O13 S4 Sr1 (#15) by r2SCAN+rVV10 -> volume 15.2 Å³ per atom
Li2MgPt4Zn (I41/amd) by DFT (r2SCAN) -> volume 13.7 Å³ per atom
Ge1 La1 Li1 Sn1 (#63) by DFT (r2SCAN) -> volume 22.8 Å³ per atom
indium suboxide (In₂O) (#164) by HSE06+D3 -> volume 18.2 Å³ per atom
KLiSeO3 (Cmc21) by DFT (r2SCAN) -> volume 14.7 Å³ per atom
Br1 Cd1 I1 (#12) by r2SCAN+rVV10 -> volume 35.6 Å³ per atom
Be3 Co2 Ir1 Th3 (#189) by DFT (r2SCAN) -> volume 17.4 Å³ per atom
Cr2SeS2 (C2/c) by DFT (r2SCAN) -> volume 18.0 Å³ per atom